DFT results

According to OFR2, As2SO in P-1 (remark: doubtful: it includes the strain energy of another functional's geometry) has an energy of mixing from AsS and AsO in the C2/m structure of 21.18 meV/atom.